Computed values

Formula & Case & Theory & Remark & Core-level Hf 4f7/2 binding-energy shift (relative to the substrate's own line) [eV] & Initial-state part of the Hf 4f7/2 shift (relative to the substrate's own line) [eV] & Final-state (screening) part of the Hf 4f7/2 shift (relative to the substrate's own line) [eV] \\
\hline
HfO2(001) (monoclinic, fluorinated, bridging F: 7.6 nm⁻²) & surface Hf atom (bonded to 4 O and 2 F, and to N of the adsorbate; 1.0 Å below the adsorbate-free surface's top heavy atom) beside intact adsorbed aniline, adsorbed at a surface density of 0.95 × 10¹⁴ per cm² & r²SCAN ΔSCF on r²SCAN+rVV10 geometries & its lab check passed, but had no case like this; one of several forms of this termination; the surface is metastable, as it has a lower form; less sure for a transition metal in a compound & -0.04 & -0.24 & 0.20 \\